compound, symmetry, case, functional, remark, bulk modulus [GPa]
TaRh, P4/mmm, -, SevenNet-l3i5 (machine-learned potential), -, 243
MgHfZr, P21/m, 2 + 2 superlattice, PBEsol, -, 76
MnFeCo, Cmme, superlattice period 2 + 2, PET-OMat-S (machine-learned potential), -, 133
FeCoNi2, P4/mmm, -, PET-OMat-S (machine-learned potential), -, 188
CoSeS, Pmn21, -, MACE-MPA-0 (machine-learned potential), -, 125
HfFeZn4, F-43m, -, PBEsol, -, 147
V2Cr2GaSnC2, P-3m1, 2 + 2 superlattice, PET-OMat-S (machine-learned potential), -, 142
HfZrCN, P-6m2, superlattice period 2 + 2, PET-OMat-S (machine-learned potential), -, 223
KNaIn2As2, P21/m, superlattice period 2 + 2, SevenNet-0 (machine-learned potential), -, 20
Y2Hf4C3N3, P2/m, 1 + 1 superlattice, PET-OMat-S (machine-learned potential), -, 205
MnCu2Ag2ZnAl2, P4mm, 1 + 1 superlattice, PET-OMat-S (machine-learned potential), -, 106
Co2CuPtNi2Si6, Pc, superlattice period 2 + 2, PET-OMat-S (machine-learned potential), -, 159
Co8FeAg, P2/c, 2 + 2 superlattice, EAM (force field), -, 157
FrZnAs, P-6m2, -, r²SCAN, -, 33
InCrFBrCl, Pmmm, 1 + 1 superlattice, CHGNet 0.3.0 (machine-learned potential), doubtful: it relaxed to a cell whose proportions differ from the given one's by over 8%, 28
AuIn, P63/mmc, -, PBEsol, -, 90